Computed values

Task: estimate the DFT-r2SCAN result for GaN in the P63mc structure containing 6.1×10²⁰ tin impurities per cubic centimeter on 1.39% of the gallium lattice positions (periodically repeated neutral dopants, lattice constants fixed at the undoped r2SCAN values, no SOC) (remark: not checked against measurements).
Answer: free-electron-to-donor ratio n/ND 1

Q: What does TASK on r2SCAN geometries give for InGaZnO4 (R3m) with Lu on 25% of the Zn sites (3.1×10²¹ cm⁻³) (crystal with Ga and Zn in separate layers, periodic array of neutral dopants, at the undoped r2SCAN lattice, no spin-orbit coupling) (remark: not checked against measurements)?
A: The free-electron-to-donor ratio n/ND is 1.

Q: What does HSE06 on r2SCAN geometries give for β-Ga2O3 (space group C2/m) doped with 1.6×10²¹ cm⁻³ Ge (4.17% substitution on the Ga sublattice) (uncharged dopants in a regular array, each next to 4 oxygen atoms, r2SCAN lattice as before doping, mirror-only site symmetry, SOC ignored) (remark: not checked against measurements; another form is close in energy, and other methods may prefer it)?
A: The free-electron-to-donor ratio n/ND is 1.

Task: estimate the DFT-r2SCAN result for Sn-doped GaAs (F-43m, 3.4×10²⁰ cm⁻³, 1.56% of Ga sites substituted) (periodically repeated neutral dopants, lattice constants fixed at the undoped r2SCAN values, no SOC) (remark: not checked against measurements).
Answer: free-electron-to-donor ratio n/ND 1

Task: estimate the LAK on r2SCAN geometries result for chlorine-doped In2O3 (Ia-3) with [Cl_O] = 1.9×10²¹ cm⁻³ (4.17% of that sublattice) (periodically repeated neutral dopants, lattice constants fixed at the undoped r2SCAN values, no SOC) (remark: not checked against measurements).
Answer: free-electron-to-donor ratio n/ND 1

Task: estimate the DFT-r2SCAN result for InGaZnO4 (space group R3m) with 6.25% Ge substitution on the Ga sublattice (7.7×10²⁰ cm⁻³) (Ga and Zn on separate crystal planes, periodically arranged neutral dopants, cell fixed to the undoped r2SCAN one, spin-orbit interaction omitted) (remark: not checked against measurements).
Answer: free-electron-to-donor ratio n/ND 1

Q: What does DFT-r2SCAN give for InP (F-43m) with Sn on 1.56% of the In sites (3.1×10²⁰ cm⁻³) (periodic array of neutral dopants, at the undoped r2SCAN+rVV10 lattice, no spin-orbit coupling) (remark: not checked against measurements; one dopant per cell can't show mixed charge states)?
A: The free-electron-to-donor ratio n/ND is 1.

Q: What does TASK on r2SCAN geometries give for ZnO in the P63mc structure containing 8.8×10²⁰ molybdenum impurities per cubic centimeter on 2.08% of the zinc lattice positions (periodically repeated neutral dopants, lattice constants fixed at the undoped r2SCAN values, no SOC) (remark: not checked against measurements; one dopant per cell can't show mixed charge states)?
A: The free-electron-to-donor ratio n/ND is 2.

Task: estimate the TASK on r2SCAN geometries result for Si-doped InP (F-43m, 3.1×10²⁰ cm⁻³, 1.56% of In sites substituted) (periodically repeated neutral impurity, at the pure host's r2SCAN+rVV10 lattice constants, SOC not included) (remark: not checked against measurements).
Answer: free-electron-to-donor ratio n/ND 1

Task: estimate the DFT-r2SCAN result for R3m InGaZnO4 with 25% of the Ga atoms replaced by Ta (3.1×10²¹ cm⁻³) (Ga and Zn on separate crystal planes, periodically arranged neutral dopants, cell fixed to the undoped r2SCAN one, spin-orbit interaction omitted) (remark: not checked against measurements; one dopant per cell can't show mixed charge states; dopant states pin the Fermi level, so the carrier count is an estimate).
Answer: free-electron-to-donor ratio n/ND 1.27

Q: What does TASK on r2SCAN geometries give for Si-doped InP (F-43m, 7.3×10²⁰ cm⁻³, 3.7% of In sites substituted) (periodically repeated neutral impurity, at the pure host's r2SCAN+rVV10 lattice constants, SOC not included) (remark: not checked against measurements)?
A: The free-electron-to-donor ratio n/ND is 1.

Task: estimate the LAK on r2SCAN geometries result for ZnO (P63mc) with Zr on 2.78% of the Zn sites (1.2×10²¹ cm⁻³) (periodic array of neutral dopants, at the undoped r2SCAN lattice, no spin-orbit coupling) (remark: not checked against measurements).
Answer: free-electron-to-donor ratio n/ND 2

Q: What does LAK on r2SCAN geometries give for the 3C polytype of SiC (F-43m) with arsenic substituting for 3.7% of the silicon at a dopant density of 1.8×10²¹ cm⁻³ (periodically repeated neutral dopants, lattice constants fixed at the undoped r2SCAN values, no SOC) (remark: not checked against measurements)?
A: The free-electron-to-donor ratio n/ND is 1.

Q: What does TASK on r2SCAN geometries give for GaN in the P63mc structure containing 6.1×10²⁰ germanium impurities per cubic centimeter on 1.39% of the gallium lattice positions (periodically repeated neutral dopants, lattice constants fixed at the undoped r2SCAN values, no SOC) (remark: not checked against measurements)?
A: The free-electron-to-donor ratio n/ND is 1.

Q: What does HSE06 on r2SCAN geometries give for germanium-doped In2O3 (Ia-3) with [Ge_In] = 1.9×10²¹ cm⁻³ (6.25% of that sublattice) (periodically repeated neutral dopants, site with 6 O neighbors and point symmetry -3, r2SCAN lattice constants of the pristine host, no SOC) (remark: not checked against measurements; another form is close in energy, and other methods may prefer it)?
A: The free-electron-to-donor ratio n/ND is 1.

Task: estimate the DFT-r2SCAN result for P-doped SiGe (F-43m, 6.25% of Si sites substituted, 1.5×10²¹ cm⁻³) (ordered-alloy model without spin-orbit coupling, periodic arrangement of neutral dopant atoms, undoped bulk r2SCAN cell dimensions) (remark: not checked against measurements).
Answer: free-electron-to-donor ratio n/ND 1

Task: estimate the HSE06 on r2SCAN geometries result for W-doped In2O3 (Ia-3, 9.5×10²⁰ cm⁻³, 3.12% of In sites substituted) (periodically repeated neutral dopants, site with 6 O neighbors and point symmetry 2, r2SCAN lattice constants of the pristine host, no SOC) (remark: not checked against measurements; another form is close in energy, and other methods may prefer it; one dopant per cell can't show mixed charge states).
Answer: free-electron-to-donor ratio n/ND 1

Task: estimate the LAK on r2SCAN geometries result for Si3Ge (P-4m2) with a substitutional As concentration of 7.5×10²⁰/cm³ (2.08% of Si lattice sites) (ordered alloy, periodic array of neutral dopants, site beside 2 Si and 2 Ge, at the undoped r2SCAN lattice, site symmetry mm2, no spin-orbit coupling) (remark: not checked against measurements; another form is close in energy, and other methods may prefer it).
Answer: free-electron-to-donor ratio n/ND 1

Q: What does HSE06 on r2SCAN geometries give for 3C-SiC (F-43m) with As on 3.12% of the Si sites (1.5×10²¹ cm⁻³) (periodic array of neutral dopants, at the undoped r2SCAN lattice, no spin-orbit coupling) (remark: not checked against measurements)?
A: The free-electron-to-donor ratio n/ND is 1 and the calculated undoped host band gap is 2.223 eV.

Q: What does DFT-r2SCAN give for InGaZnO4 (space group R3m) with 6.25% Lu substitution on the Zn sublattice (7.7×10²⁰ cm⁻³) (Ga and Zn on separate crystal planes, periodically arranged neutral dopants, cell fixed to the undoped r2SCAN one, spin-orbit interaction omitted) (remark: not checked against measurements)?
A: The free-electron-to-donor ratio n/ND is 1.

Task: estimate the DFT-r2SCAN result for the 3C polytype of SiC (F-43m) with antimony substituting for 6.25% of the silicon at a dopant density of 3.0×10²¹ cm⁻³ (periodically repeated neutral dopants, lattice constants fixed at the undoped r2SCAN values, no SOC) (remark: not checked against measurements).
Answer: free-electron-to-donor ratio n/ND 1

Task: estimate the TASK on r2SCAN geometries result for Si (Fd-3m) with Te on 3.12% of the Si sites (1.5×10²¹ cm⁻³) (periodic array of neutral dopants, at the undoped r2SCAN lattice, no spin-orbit coupling) (remark: not checked against measurements).
Answer: free-electron-to-donor ratio n/ND 2

Q: What does HSE06 on r2SCAN geometries give for Si3Ge (P-4m2) with Te on 4.17% of the Si sites (1.5×10²¹ cm⁻³) (ordered alloy, periodic array of neutral dopants, site beside 2 Si and 2 Ge, at the undoped r2SCAN lattice, site symmetry mm2, no spin-orbit coupling) (remark: not checked against measurements; another form is close in energy, and other methods may prefer it)?
A: The free-electron-to-donor ratio n/ND is 2.

Task: estimate the LAK on r2SCAN geometries result for Fd-3m Ge with [Te_Ge] = 1.4×10²¹ cm⁻³ (3.12% of lattice sites) (neutral dopants on a regular lattice, r2SCAN cell of the dopant-free crystal, SOC off, L valley used for the CBM) (remark: not checked against measurements).
Answer: free-electron-to-donor ratio n/ND 2